First-principles data

the aqueous cleavage of the Sc-O bond of ScCl2(H2O)-OSc(OH)2(H2O) (a cluster model of Sc2O3) by HF, 3 further explicit waters, etchant at 1 mol/L, a path on which the metal first binds the new group; PBE0-D3(BJ)/SMD//B3LYP-D4 (remark: this method missed its lab check; the metal has fewer neighbors than in many solids, so may react far more easily than its film; the metal may hold too few waters; ωB97M-V's barriers on metals are below measured ones; forms with a further bridge, which can be much lower, were left out); Gibbs energy barrier at 25 °C (largest rise from the reactants or any minimum reached first) 48.5 kJ/mol; log10 of the Eyring rate per bond in s⁻¹ (25 °C, 1 mol/L of etchant) 4.3
Ta–O bond cleavage in TaO(OH)₂-OTaO(OH)₂ (a cluster model of Ta₂O₅) by OH⁻ in aqueous solution, 3 further explicit waters, etchant at 1 mol/L, hydrolysis; PBE0-D3(BJ)/SMD//B3LYP-D4 (remark: this method missed its lab check; the metal has fewer neighbors than in many solids, so may react far more easily than its film; the metal may hold too few waters; ωB97M-V's barriers on metals are below measured ones; forms with a further bridge, which can be much lower, were left out); Gibbs energy barrier at 25 °C (largest rise from the reactants or any minimum reached first) 49.6 kJ/mol; log10 of the Eyring rate per bond in s⁻¹ (25 °C, 1 mol/L of etchant) 4.1
the aqueous cleavage of the Ta-O bond of TaO(OH)2-OTaO(OH)2 (a cluster model of Ta2O5) by acetic acid, 3 further explicit waters, etchant at 1 mol/L, an alternative to the lowest path found, a path on which the metal first binds the new group; ωB97M-V/SMD//B3LYP-D4 (remark: this method missed its lab check; the metal has fewer neighbors than in many solids, so may react far more easily than its film; the metal may hold too few waters; ωB97M-V's barriers on metals are below measured ones; forms with a further bridge, which can be much lower, were left out); Gibbs energy barrier at 25 °C (largest rise from the reactants or any minimum reached first) 53.4 kJ/mol
aqueous reaction Si(NH₂)₂(OH)-NH₂ + HF + H₃PO₄ (Si–N cleavage, silicon nitride cluster model), 3 further explicit waters, etchant at 1 mol/L, its parts already together, an alternative to the lowest path found, associative path; r2SCAN-D4/SMD//B3LYP-D4 (remark: this method missed its lab check; ωB97M-V's Si-N barriers are far below those from measured etch rates); Gibbs energy barrier at 25 °C (largest rise from the reactants or any minimum reached first) 41.9 kJ/mol
the aqueous cleavage of the Si-Ge bond of SiH2(GeH3)-GeH3 (a cluster model of SiGe) by HF, no further explicit waters, etchant at 1 mol/L, direct path with no adduct; LC-ωPBE-D3(BJ)/SMD//B3LYP-D4 (remark: this method missed its lab check; ωB97M-V's barriers for Ge and SiGe are far above those from measured etch rates); Gibbs energy barrier at 25 °C (largest rise from the reactants or any minimum reached first) 190.0 kJ/mol; log10 of the Eyring rate per bond in s⁻¹ (25 °C, 1 mol/L of etchant) -20.5
cleavage of the Y–O bond by HCl in water for the Y(OH)₂(H₂O)-OY(OH)₂(H₂O) cluster model of Y₂O₃, 3 further explicit waters, etchant at 1 mol/L, its parts already together, a path on which the metal first binds the new group; r2SCAN-D4/SMD//B3LYP-D4 (remark: this method missed its lab check; the metal has fewer neighbors than in many solids, so may react far more easily than its film; the metal may hold too few waters; ωB97M-V's barriers on metals are below measured ones; forms with a further bridge, which can be much lower, were left out); Gibbs energy barrier at 25 °C (largest rise from the reactants or any minimum reached first) 41.5 kJ/mol; log10 of the Eyring rate per bond in s⁻¹ (25 °C, 1 mol/L of preassociated etchant) 5.5
Si–O bond cleavage in Si(OSiH₃)(OH)₂-OSiH₃ (a cluster model of SiO₂) by OH⁻ in aqueous solution, no further explicit waters, etchant at 1 mol/L, associative path; DLPNO-CCSD(T)/CBS//B3LYP-D4 plus ωB97M-V/SMD solvation (remark: this method missed its lab check; with so few waters the barrier may be far off); Gibbs energy barrier at 25 °C (largest rise from the reactants or any minimum reached first) 60.7 kJ/mol; log10 of the Eyring rate per bond in s⁻¹ (25 °C, 1 mol/L of etchant) 2.2
W–O bond cleavage in WO₂(OH)-OWO₂OH (a cluster model of WO₃) by H₂O₂ in aqueous solution with the reagent's O–O bond left intact, 3 further explicit waters, etchant at 1 mol/L, a path on which the metal first binds the new group; PBE0-D3(BJ)/SMD//B3LYP-D4 (remark: this method missed its lab check; the metal has fewer neighbors than in many solids, so may react far more easily than its film; the metal may hold too few waters; ωB97M-V's barriers on metals are below measured ones; forms with a further bridge, which can be much lower, were left out); Gibbs energy barrier at 25 °C (largest rise from the reactants or any minimum reached first) 46.9 kJ/mol; log10 of the Eyring rate per bond in s⁻¹ (25 °C, 1 mol/L of etchant) 4.6